Simulation summary

DFT (PBEsol) predicts that IrCu in P4/mmm has a formation enthalpy of 0.28 eV/atom.

DFT (PBEsol) predicts that ScZnSb in F-43m has a formation enthalpy of -0.21 eV/atom.

DFT (PBEsol) gives AlWRuC in P-6m2 a formation enthalpy of 0.04 eV/atom.

DFT-LDA gives zircon-type LuVO4 in I41/amd a formation enthalpy of -3.31 eV/atom.

DFT-LDA gives defect chalcopyrite CdGa2S4 in I-4 a formation enthalpy of -0.78 eV/atom.

MACE-MPA-0 (machine-learned potential) gives GaCuS2 in R-3m, No. 166 a formation enthalpy of -0.39 eV/atom.

PW91 gives MgCd2Se3 in P3m1 a formation enthalpy of -0.85 eV/atom.

DFT (PBEsol) predicts that MoTiN2 in Imm2, No. 44 has a formation enthalpy of -1.27 eV/atom.

AM05 gives NbMoCN in P3m1 a formation enthalpy of -0.61 eV/atom.

r2SCAN meta-GGA predicts that Sn2CuPd in P-3m1, No. 164 has a formation enthalpy of -0.25 eV/atom.

DFT-LDA gives In3TiN4 in Pm-3m, No. 221 a formation enthalpy of -0.29 eV/atom.

DFT-LDA gives NaAs3 in R-3m, No. 166 a formation enthalpy of 0.39 eV/atom.

r2SCAN meta-GGA gives Mo2AsN in P-6m2, No. 187 a formation enthalpy of -0.18 eV/atom.

rSCAN predicts that LaPdPb2 in P4/mmm (remark: doubtful: it includes the strain energy of another functional's geometry) has a formation enthalpy of -0.49 eV/atom.

PET-OMat-S (machine-learned potential) gives PtRuZrSi2 in I-4m2, No. 119 a formation enthalpy of -0.86 eV/atom.

r2SCAN meta-GGA predicts that V3NbN4 in P4/mmm has a formation enthalpy of -1.11 eV/atom.